crystal & space group & case & functional & remark & Si-29 contact hyperfine constant [MHz] & anisotropic HF interaction constant b for ²⁹Si (defined by A∥ = a + 2b) [MHz] \\
\hline
diamond cubic silicon & Fd-3m, #227 & In_Si–Al_Si pair, charge -1, spin 1/2, about C3v symmetry, nucleus: Si with 4 Si at 2.34 to 2.36 Å, 6.17 Å from the atom with the most spin, mean of 3 alike & PBEsol on HSE06 geometries & the isotropic part lacks core polarization & -13.0 & -3.10 \\